formula  system  method  remark  average absolute ¹⁷O quadrupole coupling constant C_Q for 32 sites [MHz]  minimum magnitude of the ¹⁷O quadrupolar coupling constant C_Q over 32 sites [MHz]  max abs(C_Q) of ¹⁷O over 32 sites [MHz]  1σ spread in the magnitude of C_Q(¹⁷O) across 32 sites [MHz]  mean magnitude of the ¹⁷O quadrupolar coupling constant C_Q over the 4 sites coordinated by 1 Ga and 1 Zn [MHz]  size of the quadrupole coupling C_Q of ¹⁷O (mean over the 4 sites where it's bonded to 2 In) [MHz]
a-InGaZnO4 at a low density of 4.75 g/cm³  hydroxyl's O at interstitial H (charge +1)  LAK on r2SCAN geometries  such values missed their lab check; a learned potential made the glass; some sites aren't minima in HSE06; some sites include a lasting rearrangement of the glass  6.01  3.58  7.49  1.01  6.48  6.79